{"formula": "CsMoO3F", "sg": "P-421m", "case": "(110) surface", "xc": "DFT (PBEsol)", "surface energy γ [J/m²]": 0.34}
{"formula": "Mg3NiTi5N9 (601) surface", "sg": "C2/m, #12", "xc": "r2SCAN meta-GGA", "surface energy γ [J/m²]": 1.23}
{"formula": "MgTe (331) surface", "sg": "F-43m, #216", "xc": "r2SCAN meta-GGA", "remark": "may be polar", "surface energy γ [J/m²]": 0.56}
{"formula": "Fe4Al2O9 (10-10) surface", "sg": "P-3c1, #165", "xc": "r2SCAN meta-GGA", "surface energy γ [J/m²]": 1.59}
{"formula": "C24H20O2N8S16", "sg": "P-1", "case": "(001) surface", "xc": "r²SCAN+rVV10", "surface energy γ [J/m²]": 0.20}
{"formula": "GeSiH2 (100) surface", "sg": "P213, #198", "xc": "r2SCAN meta-GGA", "surface energy γ [J/m²]": 0.76}
{"formula": "BaSr3Ag4Bi4 (112) surface", "sg": "P2/m, #10", "xc": "r²SCAN+rVV10", "surface energy γ [J/m²]": 0.74}
{"formula": "GaSe", "sg": "Pmn21", "case": "(110) surface", "xc": "r²SCAN+rVV10", "surface energy γ [J/m²]": 0.60}
{"formula": "MnFe", "sg": "Imma", "case": "(110) surface", "xc": "r2SCAN meta-GGA", "surface energy γ [J/m²]": 2.40}
{"formula": "Y2CdS4 (110) surface", "sg": "I-4m2, #119", "xc": "r²SCAN+rVV10", "surface energy γ [J/m²]": 0.91}
{"formula": "CuZr2N3 (011) surface", "sg": "Immm, #71", "xc": "r2SCAN meta-GGA", "surface energy γ [J/m²]": 1.17}
{"formula": "LiCd2InTe4 (010) surface", "sg": "Pmn21, #31", "xc": "r2SCAN meta-GGA", "surface energy γ [J/m²]": 0.26}